Computed values

Task: estimate the PBEsol on r2SCAN+rVV10 geometries result for I41/amd TiO2 (anatase) as a freestanding (101) slab 6 cation layers thick (2×1 lateral cell (39 Å²), no adsorbates, 1 substitutional Zn at Ti sites and 1 V_O, dopants in the subsurface cation layer) (remark: the same calculation in r2SCAN+rVV10 missed its lab check).
Answer: segregation energy relative to the film midplane, with E_seg < 0 meaning segregation is favourable -0.182 eV per Zn

Q: What does LDA on r2SCAN+rVV10 geometries give for a free-standing (100) slab of polar orthorhombic (Pca21) ZrO2 with 6 cation layers (polar axis along c, 1×2 supercell, clean surfaces, 1 Zn substituting for Zr in the second cation layer, 1 O vacancy, both per 51 Å² supercell) (remark: the same calculation in r2SCAN+rVV10 missed its lab check; the doped film is only metastable with the dopants in the middle; includes a rearrangement of a face with the dopants in the middle)?
A: The segregation energy relative to the film midplane, with E_seg < 0 meaning segregation is favourable is -0.876 eV per Zn.